Within PET-OMAD-S+D3(BJ) (machine-learned potential), tetragonal TlNaS (P4/nmm, tetragonal) is found to have a lowest optical-branch frequency at the BZ center (negative for an imaginary mode) of 48.64 cm⁻¹. MnP-type NiSi (Pnma, orthorhombic) (uniaxial strain ∥ [001]: -2%) was studied in BEEF-vdW, where its density of states within about 0.2 eV of the Fermi energy equals 0.269 states/eV per atom, its energy difference ΔE with respect to the unstrained lattice equals 1.638 meV/atom and its uniaxial stress (tension positive) equals -2.086 GPa. Within HSE06, tetragonal CsCl₂ (I4/mmm, tetragonal) (uniaxial strain ∥ [100]: -0.5%) is found to have a theoretical lowest direct bandgap of 3.369 eV. Within r2SCAN, orthorhombic Ni₂CuAl₃ (Cmmm, orthorhombic) (at 5 gigapascals) is found to have a lowest optical-branch frequency at the BZ center (negative for an imaginary mode) of 92.29 cm⁻¹.